Computed values

1. w-Al0.67Sc0.33N:In with In at 2.08% of cation sites, zero stress, one Al31Sc16InN48 special quasirandom structure (SQS), single-domain: r²SCAN+rVV10 (remark: this method missed its lab check) piezoelectric charge constant d33 22.5 pm/V, piezoelectric charge constant d31 -8.2 pm/V, piezoelectric charge constant d15 -2.5 pm/V, d33,f (clamped film, along c) 11.97 pm/V
2. wurtzite Al0.67Sc0.33N with Zn on 8.33% of the cation sites and Hf on 8.33% of the cation sites, stress-free, one quasi-random Al24Sc16Hf4Zn4N48 cell, single domain: r²SCAN+rVV10 (remark: this method missed its lab check; uncertain, as one strain is very soft; functionals disagree widely) piezoelectric charge constant d33 47.0 pm/V
3. Zn-Hf co-doped wurtzite AlN with 12.5% Zn and 12.5% Hf on the cation sites, zero stress, one Al36Zn6Hf6N48 special quasirandom structure (SQS), single-domain: DFT (PBEsol) (remark: the same calculation in r2SCAN+rVV10 missed its lab check) piezoelectric charge constant d33 14.6 pm/V, piezoelectric charge constant d31 -5.5 pm/V, piezoelectric charge constant d15 -3.3 pm/V, d33,f (clamped film, along c) 9.25 pm/V
4. polar orthorhombic (Pca21) HfO2 with Sr on 3.12% of the cation sites and compensating vacancies on 1.56% of the O sites, stress-free, one quasi-random Hf31SrO63 cell, single domain, axis 1 the long one and 3 along the polarization as counted from fluorite: HSE06 hybrid DFT (remark: not checked against measurements) piezoelectric charge constant d33 -1.6 pm/V, piezoelectric charge constant d31 -3.7 pm/V, piezoelectric charge constant d32 -2.0 pm/V, piezoelectric charge constant d15 -3.9 pm/V, piezoelectric charge constant d24 4.8 pm/V, d33,f (clamped film, along c) -3.22 pm/V
5. polar orthorhombic (Pca2_1) Hf0.5Zr0.5O2, La on 6.25% of cation sites, Ce on 3.12% of cation sites, compensating O vacancies on 1.56% of O sites, unstressed, one Zr15Hf14La2CeO63 special quasi-random structure, single-domain, long axis labelled 1, positive 3 along the polarization relative to the fluorite parent phase: DFT-LDA (remark: not checked against measurements) piezoelectric charge constant d33 -3.4 pm/V, piezoelectric charge constant d31 0.4 pm/V, piezoelectric charge constant d32 -2.7 pm/V, piezoelectric charge constant d15 -0.9 pm/V, piezoelectric charge constant d24 9.2 pm/V, d33,f (clamped film, along c) -4.25 pm/V
6. Ca-Hf co-doped wurtzite AlN with 8.33% Ca and 8.33% Hf on the cation sites, zero stress, one Al40Ca4Hf4N48 special quasirandom structure (SQS), single-domain: DFT-LDA (remark: the same calculation in r2SCAN+rVV10 missed its lab check) piezoelectric charge constant d33 10.8 pm/V, piezoelectric charge constant d31 -4.4 pm/V, piezoelectric charge constant d15 -3.9 pm/V, d33,f (clamped film, along c) 6.91 pm/V
7. w-AlN:La with La at 16.7% of cation sites, zero stress, one Al40La8N48 special quasirandom structure (SQS), single-domain: HSE06 hybrid DFT (remark: the same calculation in r2SCAN+rVV10 missed its lab check) piezoelectric charge constant d33 5.9 pm/V, piezoelectric charge constant d31 -2.9 pm/V, piezoelectric charge constant d15 -6.7 pm/V, d33,f (clamped film, along c) 3.88 pm/V
8. Ga-Gd co-doped wurtzite AlN with 12.5% Ga and 12.5% Gd on the cation sites, zero stress, one Al36Ga6Gd6N48 special quasirandom structure (SQS), single-domain: DFT-LDA (remark: the same calculation in r2SCAN+rVV10 missed its lab check) piezoelectric charge constant d33 8.3 pm/V, piezoelectric charge constant d31 -3.7 pm/V, piezoelectric charge constant d15 -5.0 pm/V, d33,f (clamped film, along c) 5.39 pm/V
9. wurtzite Al0.67Sc0.33N with Zn on 4.17% of the cation sites and Si on 4.17% of the cation sites, stress-free, one quasi-random Al28Sc16Si2Zn2N48 cell, single domain: r²SCAN+rVV10 (remark: this method missed its lab check) piezoelectric charge constant d33 22.3 pm/V, piezoelectric charge constant d31 -8.1 pm/V, piezoelectric charge constant d15 -2.7 pm/V, d33,f (clamped film, along c) 11.88 pm/V
10. AlN (wurtzite), Sc content 16.7% of all cation sites, adjacent basal planes filled in turn by Sc, unstrained single-domain Al40Sc8N48 supercell: DFT-LDA piezoelectric charge constant d33 8.6 pm/V, piezoelectric charge constant d31 -3.5 pm/V, piezoelectric charge constant d15 -4.3 pm/V, d33,f (clamped film, along c) 5.65 pm/V
11. wurtzite GaN with Zn on 16.7% of the cation sites and Hf on 16.7% of the cation sites, stress-free, one quasi-random Ga32Zn8Hf8N48 cell, single domain: r2SCAN meta-GGA (remark: the same calculation in r2SCAN+rVV10 missed its lab check) piezoelectric charge constant d33 8.0 pm/V, piezoelectric charge constant d31 -3.2 pm/V, piezoelectric charge constant d15 -3.1 pm/V, d33,f (clamped film, along c) 5.35 pm/V
12. polar orthorhombic (Pca21) Hf0.5Zr0.5O2 with Sc on 3.12% of the cation sites and Ta on 3.12% of the cation sites, stress-free, one quasi-random Hf15Zr15ScTaO64 cell, single domain, axis 1 the long one and 3 along the polarization as counted from fluorite: DFT (PBEsol) (remark: not checked against measurements) piezoelectric charge constant d33 -2.2 pm/V, piezoelectric charge constant d31 -2.8 pm/V, piezoelectric charge constant d32 -2.3 pm/V, piezoelectric charge constant d15 -3.0 pm/V, piezoelectric charge constant d24 8.4 pm/V, d33,f (clamped film, along c) -3.81 pm/V
13. Zn-Ge co-doped wurtzite GaN with 16.7% Zn and 16.7% Ge on the cation sites, zero stress, one Ga32Zn8Ge8N48 special quasirandom structure (SQS), single-domain: r2SCAN meta-GGA (remark: the same calculation in r2SCAN+rVV10 missed its lab check) piezoelectric charge constant d33 2.3 pm/V, piezoelectric charge constant d31 -1.3 pm/V, piezoelectric charge constant d15 -2.9 pm/V, d33,f (clamped film, along c) 1.71 pm/V
14. polar orthorhombic (Pca21) HfO2 with Y on 3.12% of the cation sites and Ta on 3.12% of the cation sites, stress-free, one quasi-random Hf30YTaO64 cell, single domain, axis 1 the long one and 3 along the polarization as counted from fluorite: r²SCAN+rVV10 (remark: not checked against measurements) piezoelectric charge constant d33 -2.1 pm/V, piezoelectric charge constant d31 -2.8 pm/V, piezoelectric charge constant d32 -1.8 pm/V, piezoelectric charge constant d15 -2.4 pm/V, piezoelectric charge constant d24 6.7 pm/V, d33,f (clamped film, along c) -3.56 pm/V
15. polar orthorhombic (Pca2_1) Hf0.5Zr0.5O2, La on 6.25% of cation sites, Ti on 3.12% of cation sites, compensating O vacancies on 1.56% of O sites, unstressed, one Zr15Hf14La2TiO63 special quasi-random structure, single-domain, long axis labelled 1, positive 3 along the polarization relative to the fluorite parent phase: HSE06 hybrid DFT (remark: not checked against measurements) piezoelectric charge constant d33 -2.0 pm/V, piezoelectric charge constant d31 -7.2 pm/V, piezoelectric charge constant d32 -2.2 pm/V, piezoelectric charge constant d15 -7.6 pm/V, piezoelectric charge constant d24 6.3 pm/V, d33,f (clamped film, along c) -4.19 pm/V
16. wurtzite AlN in which Mg replaces 8.33% of the cations and O replaces 8.33% of the anions, zero stress, one Al44Mg4N44O4 special quasirandom structure (SQS), single-domain: HSE06 hybrid DFT (remark: the same calculation in r2SCAN+rVV10 missed its lab check) piezoelectric charge constant d33 6.3 pm/V, piezoelectric charge constant d31 -2.6 pm/V, piezoelectric charge constant d15 -2.9 pm/V, d33,f (clamped film, along c) 4.66 pm/V